First-principles data

Within DFT-HSE06, CdHgS2 (P3m1, No. 156) is found to have a calculated band gap of 1.18 eV.